Simulation summary

Task: estimate the CCSD(T)//ωB97X-D3(BJ) result for the gas-phase ion-pair formation e⁻ + WOF4(AsH3) → WOF4⁻ + AsH3⁺ + e⁻ (remark: not checked against measurements; some of this molecule's thresholds have a large triples correction).
Answer: E_th (thermochemical, 0 K) 7.64 eV

Task: estimate the DD-PBE0 on HSE06 geometries result for the Bi_Ge–S_Ge center in germanium-I (at the measured lattice, charge 0, spin 1/2, about Cs symmetry, nucleus: Ge with 4 Ge at 2.45 Å, 6.22 Å from the atom with the most spin) (remark: this charge is never the stable one; sensitive to the k-mesh).
Answer: Voronoi spin population of the atom 0.008 electrons

Task: estimate the PW6B95-D3(BJ)//ωB97X-D3(BJ) result for the gas-phase reaction Al(CH3CH(CH3)O)(CH3)2 + SiF(OSiH3)3 → Al(CH3CH(CH3)O)(CH3)F + Si(CH3)(OSiH3)3 (second reactant: a molecular model of a fluoride; surface modeled: silica) (remark: not checked against measurements).
Answer: reaction enthalpy ΔH_r (298 K) -49.9 kJ/mol

Task: estimate the HSE06 on r²SCAN geometries result for an In atom (bonded to 6 O at 2.10 to 2.55 Å) in amorphous InGaZnO4 (cooled at 3 K/ps) (defect-free, quenched sample 6) (remark: such values missed their lab check, which had only other elements; a learned potential made the glass; the sign means little, as η is near 1).
Answer: C_Q(¹¹⁵In) -264 MHz

Task: estimate the r²SCAN+rVV10 result for the band of the O-H stretch of weakly hydrogen-bonded OH bonded to three La (the lower in wavenumber of 2 such; one mode per cell) at the reacting site before the step O-H* + O-HfCl3* → (O)2HfCl2* + HCl (earlier: HfCl4 binds at O-H and loses Cl as HCl) on hydroxylated hexagonal La2O3(0001) surface with 10.0 OH/nm² (1.2 nm² cell) (remark: such values missed their lab check in r2SCAN+rVV10; one of several forms of this termination).
Answer: ω_harm 3677 1/cm and ω_harm (D in place of H) 2677 1/cm

Task: estimate the r²SCAN+rVV10 result for Cu_2 on OH-covered monoclinic HfO2(-111) (terminal OH: 2.3 nm⁻², bridging OH: 2.3 nm⁻²) (lowest form found, unreacted with the surface) (remark: this method missed its lab check).
Answer: energy released per atom when isolated adatoms aggregate into the cluster (positive if exothermic) 0.96 eV and energy cost of splitting off one atom as an isolated adatom 1.93 eV

Task: estimate the LAK on r²SCAN geometries result for an O atom (bonded to 1 In and 2 Ga; 2.69 Å from the defect) at interstitial H (charge -1; as H on metal; nearest metals Ga at 1.7 Å, In at 1.8 Å, Zn at 3.0 Å, In at 3.0 Å and Zn at 3.1 Å) in amorphous phase of In-Ga-Zn-O with 2:1:2 cation stoichiometry (remark: such values missed their lab check; a learned potential made the glass; usually not the lowest form at this charge; includes a lasting rearrangement of the glass).
Answer: oxygen-17 quadrupolar coupling C_Q 4.86 MHz

Q: What does HSE06 on r²SCAN geometries give for an O atom (bonded to 1 Ga and 3 Zn; 3.43 Å from the defect) at interstitial H (charge -1; as H on metal; nearest metals Zn at 1.7 Å, Zn at 1.8 Å, Ga at 3.0 Å, Ga at 3.1 Å and Ga at 3.1 Å) in amorphous Ga-Zn mixed oxide with a molar Ga-to-Zn ratio of 1:1 (remark: such values missed their lab check; a learned potential made the glass; usually not the lowest form at this charge; the sign means little, as η is near 1)?
A: The oxygen-17 quadrupolar coupling C_Q is -4.21 MHz.

Task: estimate the ωB97M-V/SMD//B3LYP-D4 result for the third transition state in the aqueous cleavage of the Si-Si bond of SiH2-SiH2 in the ring SiH2(SiH2)5 (a cluster model of amorphous silicon) by OH⁻ (3 further explicit waters, etchant at 1 mol/L, associative path; at this point: H transfer).
Answer: q_IAO(leaving Si) -0.12 e

Q: What does RPBE//rev-vdW-DF2 give for the reaction Ir(Me-amd)(CO)* → Ir(Me-amd)* + CO* on Si-terminated IrSi(011) (axes b < a < c) precovered with 15.3 Si per nm² (1.57 nm² cell, Me-amd: N,N'-dimethylacetamidinate) (remark: the surface itself rearranges; the layer is metastable)?
A: The activation energy (E_a) relative to the adsorbed reactant state is 1.29 eV and the difference in gas-referenced transition-state energy between the covered and clean surfaces (covered − clean) is -0.72 eV.

Task: estimate the DD-RSH-CAM result for B_Se in orthorhombic antimony selenide [Pnma] (on the 4c site with 5 Sb neighbours at a mean 3.00 Å).
Answer: r_min(B–Se), charge state q = -1 2.03 Å, displacement of B from the lattice site in charge state -1 2.75 Å, r_min(B–Sb), charge state q = -3 2.26 Å and displacement of B from the lattice site in charge state -3 0.45 Å

Q: What does DFT (r2SCAN) give for an O atom (bonded to 2 Ga and 1 Zn; 2.81 Å from the defect) at interstitial H (charge +1; as a hydroxyl; nearest metals Ga at 2.3 Å, In at 2.6 Å, Ga at 2.8 Å, Ga at 2.8 Å and Ga at 2.9 Å) in amorphous phase of In-Ga-Zn-O with 1:2:1 cation stoichiometry (remark: such values missed their lab check; a learned potential made the glass)?
A: The oxygen-17 quadrupolar coupling C_Q is 4.84 MHz and the asymmetry η_Q of the quadrupole coupling tensor is 0.75.